HSE06 on r2SCAN geometries run on amorphous In-Ga-Zn oxide (In:Ga:Zn = 1:4:1), Ga atom (bonded to 4 O; 2.94 Å from the defect) at an O vacancy holding two H (charge 0; as two H on metals; the missing O was bonded to 1 In, 1 Ga and 2 Zn; nearest metals Zn at 1.9 Å, Zn at 2.0 Å, In at 2.2 Å, Ga at 2.3 Å and Ga at 3.6 Å) (remark: such values missed their lab check; a learned potential made the glass; includes a lasting rearrangement of the glass; the sign means little, as η is near 1) finished: ⁷¹Ga QCC (C_Q) = -19.8 MHz
HSE06 on r2SCAN geometries run on amorphous In-Ga oxide (In:Ga = 1:5), Ga atom (bonded to 5 O at 1.88 to 1.95 Å), defect-free, quenched sample 8 (remark: such values missed their lab check; a learned potential made the glass) finished: ⁷¹Ga QCC (C_Q) = 18.8 MHz
HSE06 on r2SCAN geometries run on amorphous Ga₂O₃, Ga atom (bonded to 4 O and 1 H; to 4 O without the defect; 1.90 Å from the defect) at an O vacancy with one H 2.3 Å away (charge -1; as H on metal; the missing O was bonded to 3 Ga; the metals nearest to the vacant site are Ga at 1.0 Å, Ga at 1.7 Å, Ga at 3.0 Å, Ga at 3.5 Å and Ga at 3.6 Å) (remark: such values missed their lab check; a learned potential made the glass; metals trap two of the electrons; includes a lasting rearrangement of the glass) finished: ⁷¹Ga QCC (C_Q) = -20.2 MHz
LAK on r2SCAN geometries run on In-Ga-O in the amorphous phase (In:Ga at. ratio 1:2), Ga atom (bonded to 4 O; 3.59 Å from the defect) at an O vacancy holding two H (charge 0; as two H on metals; the missing O was bonded to 2 In and 1 Ga; nearest metals Ga at 1.9 Å, Ga at 2.7 Å, In at 2.9 Å, Ga at 3.2 Å and In at 3.3 Å) (remark: such values missed their lab check; a learned potential made the glass; the sign means little, as η is near 1) finished: ⁷¹Ga QCC (C_Q) = -23.4 MHz
r2SCAN run on amorphous Ga-Zn oxide (Ga:Zn = 5:1), Ga atom (with a share of the trapped electrons; neighbours O at 1.87, 1.94, 1.95 and 2.03 Å; nearest metal Ga at 2.47 Å; 4.9 Å from the defect) at interstitial H (charge -1; as a hydroxyl; nearest metals Ga at 2.3 Å, Zn at 2.4 Å, Ga at 2.6 Å, Ga at 3.1 Å and Zn at 3.2 Å) (remark: such values missed their lab check; a learned potential made the glass; metals trap two of the electrons; the sign means little, as η is near 1) finished: ⁷¹Ga QCC (C_Q) = -18.5 MHz, η (EFG) = 0.99
r2SCAN run on Ga-Zn-O in the amorphous phase (Ga:Zn at. ratio 2:1), Ga atom (with a share of the trapped electrons; neighbours O at 1.86, 1.88 and 2.03 Å; nearest metal Ga at 2.39 Å; 1.89 Å from the defect) at an O vacancy (charge 0; the missing O was bonded to 3 Ga; nearest metals Ga at 1.4 Å, Ga at 1.9 Å, Ga at 2.7 Å, Zn at 3.2 Å and Ga at 3.5 Å) (remark: such values missed their lab check; a learned potential made the glass; the sign means little, as η is near 1) finished: ⁷¹Ga QCC (C_Q) = -31.1 MHz, η (EFG) = 0.98
HSE06 on r2SCAN geometries run on non-crystalline In–Ga–Zn oxide with [In]:[Ga]:[Zn] = 2:3:1, Ga atom (bonded to 4 O; 3.24 Å from the defect) at an O vacancy holding two H (charge +2; as one H on metal and a hydroxyl; the missing O was bonded to 1 In and 2 Ga; nearest metals Ga at 1.8 Å, In at 2.2 Å, Ga at 2.5 Å, Ga at 3.4 Å and Ga at 3.8 Å) (remark: such values missed their lab check; a learned potential made the glass) finished: ⁷¹Ga QCC (C_Q) = 7.4 MHz